DFT results

compound, symmetry, method, E_f [eV per atom]
ZnBe3Se4, I-42m, r2SCAN+rVV10, -0.90
cubic GaGe26Te27, Fm-3m, HSEsol, -0.05
Zr4TaC4, I4/m, r²SCAN, -0.86
rhombohedral Sr24Nb15O60(AsO4), R3m, r²SCAN, -3.10
hexagonal CaNi3Ga2, P6/mmm, r²SCAN, -0.46
orthorhombic Y2SiS, Cmcm, r²SCAN, -1.59
orthorhombic Sm2Ir3Ga9, Cmcm, r²SCAN, -0.75
triclinic TlAl7Te16O44, P1, r²SCAN, -1.62